Simulation summary

Q: What does r²SCAN on HSE06 geometries give for the B_Ga-V_Ga complex in GaAs (charge 0, spin 3/2, about Cs symmetry, nucleus: As with 4 Ga at 2.45 to 2.47 Å, 7.27 Å from the atom with the most spin, mean of 2 alike) (remark: the ground state is unsure; the isotropic part lacks core polarization; in a test radical the isotropic part was over 25% off the all-electron value)?
A: The isotropic ⁷⁵As hyperfine coupling a is 12.7 MHz and the axial ⁷⁵As hyperfine coupling b (A∥ = a + 2b) is 5.57 MHz.